Compound, Case, Functional, Remark, Result
Pd diffusion in fcc Ir (bulk), -, RPBE, the same calculation in r2SCAN missed its lab check, migration barrier of the pair of substitutional Pd and a vacancy on Ir sites 2.44 eV
a shorted capacitor of tetragonal (P4mm) PbZr0.5Ti0.5O3 (001) between Ag(001) electrodes, "16 cation planes thick, ending in (Zr,Ti)O2 below and PbO above, ordered alloy, fcc Ag strained to fit the film, single domain, polarized away from the top interface, planes counted from the interface that the polarization points away from", r2SCAN+rVV10, not checked against measurements; an interface reacted, density of states at the Fermi level in cation plane 7 2.5e-06 per eV per cation; density of states at the Fermi level in cation plane 8 1.7e-06 per eV per cation; density of states at the Fermi level in cation plane 9 6.7e-07 per eV per cation; density of states at the Fermi level in cation plane 10 2.2e-05 per eV per cation; density of states at the Fermi level in cation plane 11 6.2e-06 per eV per cation; density of states at the Fermi level in cation plane 12 0.00043 per eV per cation